{"formula": "hydrogen-passivated (2×1) reconstruction of the germanium (001) surface, outside the reaction site", "case": "reaction PH2C(CH3)3(g) → PH2* + C(CH3)3* (dissociative adsorption) at the two atoms of one dimer (bare Ge and bare Ge), cell cross-section 2.56 nm² parallel to the surface", "xc": "r²SCAN+rVV10", "length of the newly formed P-Ge bond in the product [Å]": 2.34, "length of the newly formed C-Ge bond in the product [Å]": 2.01}